First-principles data

4H-silicon carbide, vacancy on the carbon sublattice next to phosphorus substituting for silicon (V_C–P_Si), on the quasi-cubic site of C and the quasi-cubic site of Si, net spin 0 μB at charge +1 and 1 μB at charge 0, in a metastable form at charge +1; HISS (remark: the carrier changes its orbital on the way; such barriers missed their lab check, and real ones can be far lower); Marcus capture barrier (electron capture at charge +1) 0.22 eV; Marcus capture barrier (hole capture at charge 0) 1.39 eV
β-gallium oxide [C2/m], phosphorus substituting for oxygen (P_O), on the O site with 4 Ga neighbours at a mean 2.01 Å, net spin 0 μB at charge +5 and 1 μB at charge +4; HISS (remark: it has rearranged away from the named sites; the same atoms are lower as another defect; one charge is never the lowest (negative U); an unsure charge correction; the host also self-traps holes; from an extrapolated curve; such barriers missed their lab check, and real ones can be far lower); Marcus capture barrier (hole capture at charge +4) 0.17 eV
baddeleyite-type hafnium oxide, interstitial oxygen next to a hydrogen interstitial defect (O_i–H_i), net spin 1 μB at charge -2 and 0 μB at charge -3, in a metastable form at charge -3; DD-r2SCAN (remark: one charge is never the lowest (negative U); the pair isn't bound at some charges; the carrier changes its orbital on the way; one vibration describes it poorly; from an extrapolated curve; such barriers missed their lab check, and real ones can be far lower); Marcus capture barrier (electron capture at charge -2) 0.04 eV
diamond cubic Si [Fd-3m], Ga on Si's site next to Ga on Si's site, net spin 0 μB at charge 0 and 1 μB at charge -1; DFT-r2SCAN (remark: such barriers missed their lab check, and real ones can be far lower); Marcus capture barrier (electron capture at charge 0) 0.15 eV; Marcus capture barrier (hole capture at charge -1) 0.01 eV